Calculated properties

compound, space group, theory, result
Sn3Pt4Sr2Sb, "P-4m2, No. 115", r²SCAN, crystallographic density D_x 10.2 g/cm^3
BaTeO3, Pnma, r2SCAN shifted to the HSE06 gap, RI (long-wavelength limit) 1.87; ε_∞ 3.48; 589 nm refractive index 1.91; optical anisotropy Δn in the long-wavelength limit 0.119; Δn at 589 nm 0.131; constringence 30
Sn6AuAg, "R-3, No. 148", r²SCAN, energy width ΔE of the hyperbolic window 0.00 eV; average interband contribution to Im(ε) in the 800–2500 nm range 84
MnSnMoO6, P42nm, r2SCAN+U, opposite-spin valence band edge below the VBM 0.92 eV; energy of the other spin channel's band edge above the conduction band minimum 1.28 eV